DFT results

According to r²SCAN+rVV10 on rev-vdW-DF2 geometries, an ordered monolayer of the phosphonic acid C18H39O3P (R-PO(OH)2 → RPO3H* + ½ H2, R = octadecyl) on Ag(111) (clean surface) (4.63 molecules per nm², 1 per cell) (remark: not checked against measurements) has an energy of reaction per attached molecule starting from the unfunctionalised substrate and the gas (negative if downhill) of -2.81 eV and a work function of the bare surface of 4.53 eV.